Simulation summary

Calculations on the [Sb(H3SiO4)(OH)2(H2O)] species in an aqueous medium (seesaw, singlet, ligand bound by 1 O, protonated at O ×3; ligand, in any protonation state: silicate) with ωB97M-V/SMD//B3LYP-D4 with 12 explicit outer waters yield a sum of IAO charges on the outer-shell water molecules of 0.00 e.

Calculations on MoO2Cl2* dissociation to MoOCl2* + O* on O/Mo(321) with an initial coverage of 10.8 O atoms/nm² (slab area 1.11 × 10⁻¹⁴ cm² per cell) with optB88-vdW//rev-vdW-DF2 (remark: the same calculation in rev-vdW-DF2 missed its lab check on clean surfaces' barriers; the barrier may be far too high, as the path may not begin at the reactant's lowest pose; the saddle has no imaginary mode on a rigid slab; the layer rearranges into a higher form than its reference, and a lower one may exist; an earlier saddle may be higher) yield an apparent activation energy relative to the gas-phase reactant of -1.89 eV and a transition-state destabilization relative to the clean surface, both energies referenced to the gas (positive = less stable) of 3.91 eV.

Calculations on a surface Ta atom (bonded to 5 N, and to F and Mo of the adsorbate; 0.2 Å below the adsorbate-free surface's top heavy atom) beside reacted MoF6 (split into F5Mo (on N and Ta) and F (on Ta)) on distorted cubic TaN(100) without adsorbates (adsorbed at an areal density of 0.65/nm²) with r²SCAN+rVV10 (remark: the thin slab distorts; the surface is metastable, as it has a lower form; other products may be lower) yield a minimum bond distance r_min(Ta–N) of 2.11 Å, a longest Ta–N bond of 2.47 Å, a Ta–F bond length to the adsorbate of 1.96 Å and a Ta–Mo bond length to the adsorbate of 2.54 Å.

With r²SCAN+rVV10//PBE0-D3(BJ), we obtain for the gas-phase reaction Al(N(CH3)2)2(EtCp) → Al(cyclo[C(CHCH3)CHCHCHCH])(N(CH3)2) + HN(CH3)2 (remark: not checked against measurements) a molar enthalpy of reaction at 298 K of 231.8 kJ mol⁻¹.

With ωB97M-V//ωB97X-D3(BJ), we obtain for the gas-phase dissociation As(NMe2)3 → As(NMe2)2 + NMe2 (remark: not checked against measurements) a D_0 of 2.44 eV.

Calculations on a missing Se atom in free-standing puckered monolayer GeSe with r²SCAN+rVV10 (remark: such values missed their lab check) yield an E(+/0) - E_VBM of -0.09 eV, an E_CBM - E(+/0) of 1.70 eV, a (+1/0) charge transition level relative to the vacuum level of -5.08 eV, an E(0/-) - E_VBM of 1.09 eV, an E_CBM - E(0/-) of 0.52 eV and a (0/-1) charge transition level relative to the vacuum level of -3.90 eV.

With r²SCAN (VASP), we obtain for Tl replacing B at the coherent twin interface with (111) twin plane in BAs [F-43m, cubic] (rotation-type twin, total supercell charge 0) a V_rel (far from the fault) of 25.6 Å3.

With DD-r²SCAN, we obtain for a missing Zn atom next to the H interstitial in ZnGaInO4 [P2/m, monoclinic] (ordered cation arrangement, net magnetization 1 μB (q = 0), 0 μB (q = -1)) (remark: one charge is never the lowest (negative U)) a generalized coordinate change ΔQ, charge states 0/-1 of 4.78 amu^½ Å and a peak atomic displacement for the 0/-1 charge-state pair of 0.38 Å.

With rev-vdW-DF2, we obtain for the decomposition of chemisorbed or physisorbed (CH3)2NNH2 to surface-bound CH3N(CH3)NH and H on Hf/N-terminated HfN(100) (remark: not checked against measurements; the program warned about an electronic state) a ΔE_rxn (species adsorbed separately) of -0.84 eV.

Calculations on Rh [Fm-3m, cubic] (under hydrostatic tension) with r2SCAN yield an elastic modulus under equal triaxial loading (3B = 3 × bulk modulus) of 842 GPa.

Calculations on tetragonal (P42/nmc) Hf0.5Zr0.5O2 co-doped with La on 3.12% and Al on 3.12% of the cation sites, with compensating vacancies on 1.56% of the O sites (fully relaxed Hf15Zr15LaAlO63 supercell, one special quasi-random structure) with r²SCAN+rVV10 (remark: the tetragonal cell is distorted, and is tetragonal only on average) yield an average Bader charge per La atom of 2.17 e, an average Bader charge per Hf atom of 2.74 e, an average Bader charge per Zr atom of 2.69 e, an average Bader charge per Al atom of 2.59 e and an average Bader charge per O atom of -1.37 e.

With CCSD(T)//ωB97X-D3(BJ), we obtain for the gas-phase dissociative electron attachment e⁻ + nBuOH → nBu⁻ + OH (parent molecule: 1-butanol) (remark: not checked against measurements) a thermodynamic threshold energy at 0 K of 3.96 eV.

Calculations on the etch reaction CuCl2(s) + 2 pyridine(g) → CuCl2(py)2(g) (py = pyridine) of bulk CuCl2 [C2/m] with r²SCAN+rVV10 yield a total reaction energy per atom removed of -0.37 eV.

Calculations on Be incorporated on the Cu sublattice in Cu2O [Pn-3m, cubic] with HSE06 yield a nearest-neighbour Be–O distance, charge state +1 of 1.49 Å, an off-center displacement of Be (charge state +1) of 0.37 Å, a nearest-neighbour Be–O distance, charge state 0 of 1.52 Å, an off-center displacement of Be (charge state 0) of 0.45 Å, a nearest-neighbour Be–O distance, charge state -1 of 1.52 Å and an off-center displacement of Be (charge state -1) of 0.48 Å.

Calculations on adsorbed CH3CHCH2 on Ni(111) with optB88-vdW//rev-vdW-DF2 (remark: the same calculation in rev-vdW-DF2 missed its lab check on binding energies) yield a Gibbs adsorption energy within the harmonic approximation at 200 °C and 10 Pa of 0.22 eV, a Gibbs adsorption energy within the harmonic approximation at 300 °C and 10 Pa of 0.49 eV and a Gibbs adsorption energy within the harmonic approximation at 400 °C and 10 Pa of 0.75 eV.

With rev-vdW-DF2//r²SCAN+rVV10, we obtain for the reaction pyridine → C5H4N* + H* (by C-H scission, with the H going to the surface's N) on clean (100)-oriented TiN surface (1.16 nm² of surface per supercell) (remark: not checked against measurements; its electronic state is in doubt) a reaction energy to the adsorbed products, relative to the separated reactants of 0.01 eV.

With HSE06, we obtain for Hf on Al's site in GaAl7N8 [Cm] (an ordered alloy, on the 4b site with 4 N neighbours at a mean 1.89 Å) (remark: a lower state may be missing; this method missed its lab check on levels) an emission linewidth at room temperature for hole capture by the 0 charge state of 0.70 eV.

Calculations on wurtzite GaN with B on 20.8% of the cation sites (stress-free, one quasi-random Ga38B10N48 cell) with r2SCAN (remark: not checked against measurements) yield a longitudinal sound velocity v33^D of 8.41 km/s.

With r²SCAN+rVV10, we obtain for a free-standing (11-20)-cut membrane of corundum-structured Al2O3 (R-3c) comprising 6 cationic layers (4.8 × 4.8 × 13.0 Å cell setting, -2% equibiaxial strain, adsorbate-free) (remark: not checked against measurements) an average bond length in cation layer 1 from the surface (averaged over both surfaces) of 1.832 Å, an average bond length in cation layer 2 from the surface (averaged over both surfaces) of 1.872 Å and an average bond length in cation layer 3 from the surface (averaged over both surfaces) of 1.880 Å.

Calculations on Br⁺ fragment ion production via e⁻ + RhBr(CO) → Rh(CO) + Br⁺ + 2e⁻ in the gas phase with r²SCAN-D4//ωB97X-D3(BJ) (remark: not checked against measurements) yield a thermodynamic threshold energy at 0 K of 14.83 eV.

With HSE06, we obtain for interstitial H in the Si3N4/Si(001) interface region (depth 7.2 Å in Si (interface 1), bonded to 2 Si in charge state +1 and to 1 Si in charge state -1) (remark: one site in one model; this method missed its lab check; includes rebonding) an offset ΔQ of the potential energy minima in the configuration coordinate diagram, +1/-1 of 4.5 amu^½ Å.

With TASK on r²SCAN geometries, we obtain for InP (F-43m) with Se on 3.7% of the P sites (7.3×10²⁰ cm⁻³) (periodic array of neutral dopants, at the undoped r2SCAN+rVV10 lattice, no spin-orbit coupling) (remark: not checked against measurements) a number of conduction electrons per impurity atom of 1.

Calculations on the aqueous cleavage of the Si-N bond of Si(OH)-NH at a corner of the cage Si4(NH)6, whose other corners bear H (a cluster model of silicon nitride) by water (3 further explicit waters, in pure water, direct path with no adduct) with ωB97M-V/SMD//B3LYP-D4 (remark: this method missed its lab check) yield an electronic energy ΔE of the prereaction complex referenced to the free reactants of -51.4 kJ mol⁻¹, an electronic energy of the transition state relative to the separated reactants (Si-O forms and Si-N breaks) of -1.2 kJ/mol and an electronic energy of the product complex relative to the isolated reactants of -139.3 kJ mol⁻¹.

With scalar-relativistic Hartree-Fock, we obtain for an isolated neutral Cu–Sn atom pair (head-on impact, CM-frame energies, lowest electronic state obtained) (remark: not checked against measurements) a r_min(E = 1 eV) of 2.043 Å, a r_min(E = 3 eV) of 1.867 Å, a r_min(E = 10 eV) of 1.614 Å, a r_min(E = 30 eV) of 1.368 Å, a r_min(E = 100 eV) of 1.106 Å and a r_min(E = 300 eV) of 0.870 Å.

With HSE06-D3(BJ)//r²SCAN+rVV10, we obtain for the reaction Hf(hfac)3* + F* + Hhfac(g) → Hf(hfac)4* + HF(g) at a top Hf atom (originally bonded to already come out onto the surface, 6.3 Å from its site, and has 6 F) on fluorinated m-HfO2(-111) with 18.3 F/nm² (reconstructed surface, 1.31 nm² cell) (remark: not checked against measurements; crowded by its periodic images; the surface has many rebuilt forms, and lower ones may exist; the surface is metastable, as it has a lower form) a reaction energy ΔE for taking up the ligand of 0.32 eV.

With harmonic transition-state theory on RPBE//rev-vdW-DF2, we obtain for the reaction Zn(dmap)* → Zn* + dmap* on Cu(111) (dmap: 1-dimethylamino-2-propoxide) a 200 °C forward rate constant, log10(k/s⁻¹) of 2.6, a 300 °C forward rate constant, log10(k/s⁻¹) of 4.4, a 400 °C forward rate constant, log10(k/s⁻¹) of 5.6 and a log10 of the site-normalized backward rate constant in s⁻¹ at unit coverages, 300 °C of 12.4.

Calculations on adsorbed CH2CHOH on W(110) with r²SCAN+rVV10//rev-vdW-DF2 (remark: the same calculation in rev-vdW-DF2 missed its lab check) yield a ΔE_ads (negative for stable adsorption) of -2.34 eV and a formation energy (gas-phase references: CH4, H2O, H2) of 0.94 eV.

With PBEsol, we obtain for v(Co)-mediated Zr(Co) diffusion in fluorite-type CoSi2 [Fm-3m, cubic] (path: the lowest for long-range travel) (remark: not checked against measurements) an activation energy for migration of 2.29 eV.

With PBEsol on HSE06 geometries, we obtain for the C interstitial in monoclinic HfO2 [P21/c, monoclinic] (charge state +1, total spin 1/2, approximate point group C1) a net spin magnetization summed over all C sites of 0.54 electrons, a net spin magnetization summed over all Hf sites of 0.14 electrons and a net spin magnetization summed over all O sites of 0.32 electrons.

Calculations on the reaction AlClI* → AlI* + Cl* on Al-terminated Al3Ta(110) with harmonic transition-state theory on RPBE//rev-vdW-DF2 yield a 200 °C forward rate constant, log10(k/s⁻¹) of 7.0, a 300 °C forward rate constant, log10(k/s⁻¹) of 7.9 and a 400 °C forward rate constant, log10(k/s⁻¹) of 8.6.

Calculations on the gas-phase dissociative ionization e⁻ + CoCp(OH2) → CoCp⁺ + H2O + 2 e⁻ with ωB97M-V//ωB97X-D3(BJ) (remark: not checked against measurements) yield a thermodynamic threshold energy at 0 K of 7.54 eV.

Calculations on adsorbed NH2N on Ru(0001) with rev-vdW-DF2 (remark: this method missed its lab check) yield a formation energy relative to NH3(g) and H2(g) of 0.47 eV.